Simulation summary

A neutral Pb vacancy in Zr6Pb2O [P4/mnc] (36-atom cell, from the pure elements) was studied in MACE-MPA-0 (machine-learned potential) (remark: doubtful), where its defect formation energy equals 2.7 eV.